First-principles data

We ran r²SCAN+rVV10 on a bcc W(110)/TmOI(001) junction (remark: this method failed a lab check: work of separation) and found that its work of separation is 0.468 J/m².
When a Na2S(111)/KHoS2(0001) junction is calculated with r²SCAN+rVV10, the work of separation is 0.717 J/m², the shortest distance across is 2.85 Å and the interface dipole is 2.45 eV.
When a cubic CdS(110)/KSmS2(10-14) junction is calculated with r²SCAN+rVV10, the work of separation is 0.685 J/m², the shortest distance across is 2.63 Å and the interface dipole is 1.47 eV.
When a rhombohedral Al2O3(01-12)/AlF3(01-12) junction is calculated with r²SCAN+rVV10, the work of separation is 1.54 J/m², the shortest distance across is 1.72 Å and the interface dipole is -3.13 eV.
When a GaP(110)/BiOF(001) junction is calculated with r²SCAN+rVV10, the work of separation is 0.593 J/m², the shortest distance across is 1.99 Å and the interface dipole is 1.39 eV.
We ran r²SCAN+rVV10 on a TiSi2(010) (Cmcm)/ZnSiAs2(100) junction (remark: this method failed a lab check: work of separation) and found that its work of separation is 1.60 J/m².
We ran r²SCAN+rVV10 on a RuO2(110)/InTe(111) junction, fit 4 and found that its work of separation is 1.48 J/m², its shortest distance across is 2.03 Å and its contact potential is 1.37 eV.
We ran r²SCAN+rVV10 on Pnma SrNbO3(101) on Fm-3m Au(100), fit 2 and found that its work of separation is 1.82 J/m², its shortest distance across is 3.22 Å and its contact potential is -3.42 eV.
When a Mo2C(010)/AlN(10-10) junction is calculated with r²SCAN+rVV10 (remark: this method failed a lab check: work of separation), the work of separation is 3.35 J/m².
We ran r²SCAN+rVV10 on a HfN(100)/MgPd(100) junction and found that its work of separation is 3.41 J/m², its shortest distance across is 2.22 Å and its contact potential is -2.38 eV.
We ran r²SCAN+rVV10 on a KCl(100)/OsAl2(001) junction, fit 2 and found that its work of separation is 0.320 J/m², its shortest distance across is 2.58 Å and its interface dipole is -1.42 eV.
When an InAs(110)/InGaSb2(100) [zincblende (110)] junction is calculated with r²SCAN+rVV10, the work of separation is 1.27 J/m², the shortest distance across is 2.48 Å and the interface dipole is 0.0267 eV.
When a monoclinic Al2O3(100)/LiCoO2(10-14) junction is calculated with r²SCAN+rVV10, the work of separation is 2.33 J/m², the shortest distance across is 1.90 Å and the interface dipole is 0.557 eV.
We ran r²SCAN+rVV10 on a SrCO3(101)/NdBO3(101) junction and found that its work of separation is 1.73 J/m², its shortest distance across is 2.48 Å and its interface dipole is -0.209 eV.
When a MoSi2(001)/CdF2(111) junction is calculated with r²SCAN+rVV10 (remark: this method failed a lab check: work of separation), the work of separation is 1.13 J/m².
We ran r²SCAN+rVV10 on a Cu(100)/perovskite CaSnO3(010) junction (remark: this method failed a lab check: work of separation) and found that its work of separation is 1.78 J/m².
We ran r²SCAN+rVV10 on Pm-3m Sc3InN(100) on Fm-3m MgO(100) (remark: this method failed a lab check: work of separation) and found that its work of separation is 0.700 J/m².
We ran r²SCAN+rVV10 on a rhombohedral Ga2O3(01-12)/RhF3(01-12) junction and found that its work of separation is 1.70 J/m², its shortest distance across is 1.84 Å and its interface dipole is -2.33 eV.
We ran r²SCAN+rVV10 on a NbSi2(0001)/Ge(100) junction, fit 3 (remark: this method failed a lab check: work of separation) and found that its work of separation is 1.91 J/m².
We ran r²SCAN+rVV10 on a KF(100)/GaP(100) junction, fit 2 and found that its work of separation is 0.570 J/m², its shortest distance across is 2.06 Å and its interface dipole is -2.46 eV.
When a SrSn(010)/KF(100) junction is calculated with r²SCAN+rVV10 (remark: this method failed a lab check: work of separation), the work of separation is 0.340 J/m².
When a ZnF2(100)/Si(100) junction, fit 3 is calculated with r²SCAN+rVV10, the work of separation is 1.35 J/m², the shortest distance across is 1.67 Å and the interface dipole is -0.296 eV.
When a ZnF2(110)/4H SiC(10-10) junction is calculated with r²SCAN+rVV10, the work of separation is 2.65 J/m², the shortest distance across is 1.62 Å and the interface dipole is 0.539 eV.
We ran r²SCAN+rVV10 on a MgCl2(0001)/Ge2Sb2Te5(0001) junction and found that its work of separation is 0.176 J/m², its shortest distance across is 3.72 Å and its interface dipole is -0.0306 eV.